When TlCu3S2 (C2/m) is measured, the formation enthalpy is -145.8 kJ/mol (298 K, EMF). When monoclinic TlCu3S2 (C2/m) is calculated with HSE06 hybrid DFT (remark: doubtful: it includes the strain energy of another functional's geometry), the enthalpy of formation is -0.32 eV atom⁻¹.

We ran r2SCAN meta-GGA on a neutral Mo-on-Ru antisite in Nb2MoRu (P4/mmm) (32-atom cell) and found that its average DOS within approximately ±0.4 eV of the Fermi level is 0.473 states/eV per atom.

When a (010) slab of monoclinic BaPtAuBiSb (P2_1/m) (slab thickness = 9.6 Å) is calculated with r2SCAN+SOC (remark: doubtful: it includes the strain energy of another functional's geometry), the surface formation energy is 0.59 J m-2.

We ran DFT (PBEsol) on Zn on the Ir site (site 2 of 3) in tetragonal Ir3Co4Pt (P4mm) (doped with 8.33% zinc) and found that its lattice constant a is 2.639 angstrom, its c is 14.21 angstrom, its average distance from the dopant site to its 12 nearest neighbors is 2.669 angstrom and its volume change per atom is -0.319 %.

We ran r2SCAN meta-GGA on Ba on the Mg site (12-fold site) in orthorhombic MgB7 (Imma) (on 1 of 4 sublattice sites) and found that its lattice constant a is 6.119 angstrom, its cell length b is 11.26 angstrom, its c is 8.189 angstrom, its average distance from the dopant site to its 12 nearest neighbors is 2.589 angstrom and its volume change per atom is 12.04 %.

We ran SOGGA11 on a neutral Ti interstitial in HfTi5AlC3 (R3m) (40-atom cell) and found that its average DOS within approximately ±0.4 eV of the Fermi level is 0.550 states/eV per atom.

We ran r2SCAN meta-GGA on a slab model of the (11-20) surface of ordered YAs0.5Sb0.5 (slab thickness of about 8 Å, indexed in the ordered cell, Y atoms nearest the surface replaced with Lu) and found that its calculated Eg (direct) is 0.535 eV.

When a neutral Fe vacancy (next to 4 Fe and 4 Mn) in tetragonal MnFe3Co (I4mm) (25-atom supercell) is calculated with mBEEF (remark: doubtful: the cells may be in different spin or electronic states, so their differences needn't come from the stated change), the average DOS within approximately ±0.4 eV of the Fermi level is 0.643 states/eV per atom, the spin polarisation of the electronic states near the Fermi level is 14.13 %, the total magnetic moment per cell is 53.55 μ_B and the maximum site-projected spin moment is 2.917 μ_B.

We ran HISS on trigonal Sc2Ru3Sn (P-3m1) and found that its average DOS within approximately ±0.4 eV of the Fermi level is 0.408 states/eV per atom.

We ran MS0 on tetragonal NaLiBa2Nb4O12 (I4/mmm) and found that its V/N is 13.0 Å^3/atom.

We ran DFT (PBEsol) on a (11-20) slab of hexagonal Hf4AlC2Te (P-6m2) (slab thickness = 8.4 Å) and found that its average DOS within approximately ±0.2 eV of the Fermi level is 0.610 states/eV per atom.

We ran DFT-LDA on Y on the Ti site in cubic Laves phase TiCr2 (on 1 of 8 sublattice sites) (remark: doubtful: it includes the strain energy of another functional's geometry) and found that its ΔE_sub is 2.17 eV.